Calculated properties

At the r2SCAN+U level, Ni3PtO2(BO3)2 in C2/m, No. 12 shows a shear modulus of 75.3 GPa, a Young's modulus of 198 GPa, a Poisson ratio of 0.32, a density of 6.42 g/cm³, a hydrostatic bulk modulus of 178 GPa and a universal anisotropy index of 0.72.
According to r2SCAN, Ag3Au2Zn in Cmmm, No. 65 has a shear modulus of 26.9 GPa, a Young's modulus of 75.1 GPa, a Poisson ratio of 0.40, a density of 12.9 g/cm³, a hydrostatic bulk modulus of 120 GPa and a universal anisotropy index of 1.9.
At the r2SCAN level, MgRh3Al2 in P-3m1 shows a shear modulus of 109 GPa, a Young's modulus of 273 GPa, a Poisson ratio of 0.25, a density of 7.89 g/cm³, a hydrostatic bulk modulus of 185 GPa and a universal anisotropy index of 0.00.
According to r2SCAN+rVV10, Sr3Al2Bi4 in C2/c, No. 15 has a shear modulus of 19.8 GPa, a Young's modulus of 50.0 GPa, a Poisson ratio of 0.26, a density of 6.21 g/cm³, a hydrostatic bulk modulus of 34.5 GPa and a universal anisotropy index of 0.44.